At the PBEsol+D3 level, buetschliite (C2CaK2O6) (-3% biaxial strain in the (0001) plane) shows an electron effective mass of 0.82 electron masses.
At the GGA-PBE level, Ba2O5Sb2 (P21/c) (+2% biaxial strain in the (001) plane, other dimensions held) shows an electron effective mass of 0.56 electron masses.